Calculated properties

r2SCAN+rVV10 predicts that K2PbCeS4 [P2/m, #10] has an average atomic basin volume of potassium from Bader analysis of 21.3 Å3, an average atomic basin volume of lead from Bader analysis of 24.7 Å3, an average atomic basin volume of cerium from Bader analysis of 19.0 Å3 and an average atomic basin volume of sulfur from Bader analysis of 33.3 Å3.
r2SCAN+U gives EuTl3 [P63/mmc, #194] an average spin moment ms per Eu site including the moments it induces of 7.2 μ_B.
r2SCAN+U predicts that Ba2AgPuO6 [I4/m, #87] has an average atomic basin volume of silver from Bader analysis of 16.2 Å3, an average atomic basin volume of barium from Bader analysis of 23.8 Å3, an average atomic basin volume of plutonium from Bader analysis of 12.8 Å3 and an average atomic basin volume of oxygen from Bader analysis of 13.8 Å3.
HSE06 hybrid DFT predicts that RbKAu4As2 [I-4, #82] has a theoretical bandgap energy of 0.96 eV.
r2SCAN+rVV10 gives C10H8O2 [P21, #4] a bulk-to-shear modulus ratio of 2.04, a longitudinal elastic wave velocity (vl) of 3.84 km/s, a transverse wave speed cT of 2.09 km/s, a Debye sound velocity vD of 2.33 km/s, a θ_Debye of 334 K and a minimal lattice thermal conductivity (k_min) of 1.0 W/m·K.
r2SCAN meta-GGA predicts that IrPdGe2 [Pmn21, #31] has an ε1 at 633 nm of 7.7 and an imaginary part of the dielectric constant at a wavelength of 633 nm of 20.
r2SCAN + SOC gives AgCd2AlS4 [I-42m, #121] a magnitude of the valence-band spin splitting of 3 meV and a spin splitting ΔCB of 0.00 meV.
r2SCAN meta-GGA predicts that Y3ScZn8 [R3m] has a L* value of 81, a CIELAB a* of -2, a b* of 19 and a chroma (C*ab) of 20.